CHCCHCHC/γ-TiAl(110) (Al-terminated) by rev-vdW-DF2 → net Bader charge on the adsorbate -4.35 e, work function change on adsorption (one adsorbate per 1.37 nm²) -0.31 eV, highest harmonic wavenumber of the adsorbate 2980 cm-1
freestanding Hf0.5Zr0.5O2 membrane with (001) faces and 8 cation layers, derived from the tetragonal P42/nmc polymorph, indexed on a 3.6 × 3.6 × 5.2 Å cell, Hf and Zr in alternate planes, in-plane lattice relaxed, with areas as cut, bare by LDA on r2SCAN+rVV10 geometries (remark: not checked against measurements) → energy of the crystal that it was cut from relative to the bulk monoclinic (P21/c) phase 84.5 meV per cation
gaseous ZrH2, name: zirconium dihydride by r2SCAN-D4//ωB97X-D3(BJ) (remark: not checked against measurements) → vertical ionization energy 7.21 eV, adiabatic ionization energy 7.15 eV, vertical electron affinity 0.59 eV, adiabatic electron affinity 0.63 eV, anion vertical detachment energy 0.70 eV
α-cristobalite SiO2(101) with 4.9 single silanols per nm², C atom (bonded to H, O and 2 C; one of 3 alike) of intact adsorbed Al(OiPr)3, coverage 0.61 per nm² by r2SCAN ΔSCF on r2SCAN+rVV10 geometries (remark: not checked against measurements) → core-level C 1s binding-energy shift (relative to C bonded to H, O and 2 C in gaseous Al(OiPr)3) -0.37 eV, initial-state part of the C 1s shift (relative to C bonded to H, O and 2 C in gaseous Al(OiPr)3) 0.15 eV, final-state (screening) part of the C 1s shift (relative to C bonded to H, O and 2 C in gaseous Al(OiPr)3) -0.52 eV
Lu-doped wurtzite AlN with Lu on 16.7% of cation sites, (0001) film at 0% biaxial strain, one quasi-random Al40Lu8N48 cell by PBEsol (remark: the same calculation in r2SCAN+rVV10 missed its lab check) → optical permittivity perpendicular to c 5.04, optical permittivity along c 5.26
HfO2:Ba (Pca2₁, 9.38% cation-site substitution, 4.69% of O sites vacant for charge balance), stress-free, one quasi-random Hf29Ba3O61 cell, uniform polarization reversal with oxygen crossing the cation planes, through Pbcm by PBEsol (remark: the same calculation in r2SCAN+rVV10 missed its lab check; a more distorted form of the stress-free polar phase is lower; includes an atom's hop to another site; real films switch at far lower fields) → intrinsic coercive field from the path's steepest slope (forward) 18.0 MV/cm, intrinsic coercive field from the path's steepest slope (backward) 18.5 MV/cm
the second transition state in the aqueous cleavage of the Si-Si bond of SiH(SiH3)(OH)-SiH3 (a cluster model of silicon) by water, 3 further explicit waters, in pure water, associative path; at this point: Si-Si breaks by ωB97M-V/SMD//B3LYP-D4 → Si-Si Wiberg bond order (bond to the leaving group) 0.17, intrinsic atomic orbital charge on the central Si 1.16 e, intrinsic atomic orbital charge on the leaving Si -0.26 e
elementary step HN(CH3)2* + * → CH3NHCH2* + H* on CoSi2(111) with Si termination by r2SCAN+rVV10//rev-vdW-DF2 (remark: the same calculation in rev-vdW-DF2 missed its lab check) → activation barrier from the adsorbed reactant 1.16 eV, energy of the transition state relative to the gas-phase reactant -0.29 eV